[SCAN] GaAl4P4As [R3m], (11-20) surface, 5.8 Å film: calculated smallest direct gap = 0.698 eV
[PBE] tetragonal C₄NbTa₃ [P4/mmm], Vac_Nb⁰ defect, 32 atoms per supercell: density of states within about 0.4 eV of the Fermi level = 0.309 states/eV per atom